Computed values

[HSE06 hybrid DFT] aluminum chloride oxide (AlOCl) (Pca21, No. 29): calculated band gap = 5.62 eV
[vdW-DF3-opt2] PdZr2S4 (Pm): E_f = -1.41 eV atom⁻¹
[r2SCAN meta-GGA] stannous sulfide (SnS) (R3, No. 146): density = 4.45 g/cm3, cohesive energy per atom = 3.56 eV atom⁻¹ [lab value: SnS (Pnma): cohesive energy = 682 kJ/mol (heats of formation); SnS (herzenbergite, Pnma): density = 5.22 g/cm³]
[r2SCAN meta-GGA] HgRuSc2 (P4/mmm, No. 123): density = 8.62 g/cm3, formation energy with respect to competing phases = -24 meV atom⁻¹, cohesive energy per atom = 4.32 eV atom⁻¹, N(E_F) = 0.46 per eV per atom
[r2SCAN meta-GGA] Na5Li5Sb2 (P-3m1): E_f = -0.39 eV atom⁻¹
[r2SCAN+rVV10] tantalum digermanide (TaGe2) (Pnma, No. 62): density = 10.82 g/cm3, formation energy with respect to competing phases = 57 meV atom⁻¹, cohesive energy per atom = 5.67 eV atom⁻¹, N(E_F) = 0.40 per eV per atom [lab value: TaGe2 (CrSi2 type, P6222): density = 11.392 g/cm³ (X-ray density)]
[r2SCAN meta-GGA] CLu2Pb (P63/mmc, No. 194): net magnetic moment μ = 0.00 μ_B/atom
[HSE06 hybrid DFT] Ba3S4Zn (Cmc21, No. 36): calculated band gap = 3.33 eV